First-principles data

Within GGA-PBEsol, platinum silicide in Pnma (MnP-type structure, axes b < a < c, in tension along [001], other stresses relaxed) (remark: the same calculation in r2SCAN missed its lab check; in r2SCAN the structure is unstable, or nearly so, even before it's strained; earlier instabilities weren't tested) is found to have an ideal tensile strength (first maximum of the true stress) of 16.0 GPa.
Bi on Ge's site next to S on Ge's site in diamond-cubic Ge in Fd-3m (at the measured lattice, charge -1, Cs symmetry, local vibrational mode: the highest of 2, an asymmetric Ge-S-Ge stretch) was studied in GGA-PBEsol, where its vibrational wavenumber in the harmonic approximation using a cell with 64 sites and a single k point equals 350 cm⁻¹.
gaseous V(OEt)3 (name: triethoxovanadium) was studied in ωB97M-V//ωB97X-D3(BJ) (remark: not checked against measurements), where its electron affinity (adiabatic) equals 0.87 eV.
Pd on Zn's site in wurtzite ZnO in P63mc (charge +1, 3 unpaired electrons) was studied in HSE, where its distance between Pd and its 3 nearest O neighbours equals 2.04 Å, its harmonic palladium–oxygen stretch constant for the 3 closest oxygen atoms equals 8.0 eV/Å², its Pd–O distance (4th nearest O atom) equals 2.06 Å and its k$_{stretch}$(Pd–O) for the 4th nearest O equals 7.4 eV/Å².
Within r2SCAN-D4/SMD//B3LYP-D4 with 12 explicit outer waters, the aqueous 1:1 reaction between [Hf(C$_6$H$_4$O$_2$)(OH)$_4$]²⁻ and neutral C$_6$H$_6$O$_2$ yielding [Hf(C$_6$H$_4$O$_2$)$_2$(OH)$_2$]²⁻ with loss of 2 H$_2$O (ligand, in any protonation state: catecholate) (remark: not checked against measurements, and ωB97M-V/SMD's mean absolute error on binding constants is 2.5 log units) is found to have a logarithm of the equilibrium constant (log_10 K) at 25 °C of 7.5.
the gas-phase ion-pair formation e⁻ + Mg(OEt)2 → Mg(OEt)⁻ + OEt⁺ (rearranged) + e⁻ was studied in CCSD(T)//ωB97X-D3(BJ) (remark: not checked against measurements), where its 0 K thermochemical limit for the reaction equals 9.23 eV.
Within HSE06-D3(BJ)//r2SCAN+rVV10, the etch step (*N)2(*NH)SiF + HF(g) → (*N)(*NH)SiF2 + *NH (HF breaking the Si-N back bond (to *N)) on a-Si$_3$N$_4$ with 4.3 NH$_2$/nm² and 4.3 NH/nm² (at the Si that starts bonded to F at 1.61, N at 1.70, N at 1.78 and N at 1.82 Å, whose 1.78 Å bond breaks, 1.16 nm² cell) (remark: its edge-sharing tetrahedra may be unusually reactive; one patch of a glass that a learned potential made; one site of one small amorphous model; the surface is metastable, as it has a lower form) is found to have a calculated bandgap of the thin slab with surface states in the adsorbed-product configuration of 4.59 eV.
interstitial Zr in amorphous Si$_3$N$_4$ (Fermi level at mid-gap) was studied in DD-PBE0 on r2SCAN geometries (remark: not checked against measurements; a learned potential made the glass; no lower charge was tried; the guest binds to a flaw of the glass in some cells), where its ground-state charge state equals 0.00 e.